First-principles data

a-InGaZnO$_4$ (low density, 5.24 g/cc), O atom (bonded to 2 In and 1 Ga; to 2 In, 1 Ga and 1 Zn without the defect; 3.30 Å from the defect) at an O vacancy holding one H (charge -1; as H on metal; the missing O was bonded to 2 In and 1 Ga; nearest metals In at 1.6 Å, In at 2.0 Å, In at 2.9 Å, In at 3.5 Å and Ga at 3.5 Å) | LAK on r2SCAN geometries (remark: such values missed their lab check; a learned potential made the glass; metals trap two of the electrons, and in HSE06 such forms are almost never as stable as charge +1) | C_Q (e²qQ/h) of ¹⁷O: 2.58 MHz